First-principles data

We ran PBEsol with the coupling to phonons on YBeSi (P63/mmc) and found that its Sommerfeld coefficient is 3.96 mJ/(mol K²).
We ran PBEsol with the coupling to phonons on Al3Sc3Ge2Si (P-62m) and found that its Sommerfeld coefficient is 10.39 mJ/(mol K²).
We ran PBEsol with the coupling to phonons on the Rh-Ir-Al compound RhIrAl2 (Fm-3m) and found that its Sommerfeld coefficient is 4.16 mJ/(mol K²).
When the Rh-Hg compound RhHg4 (Im-3m) is calculated with PBEsol with the coupling to phonons, the Sommerfeld coefficient is 10.88 mJ/(mol K²).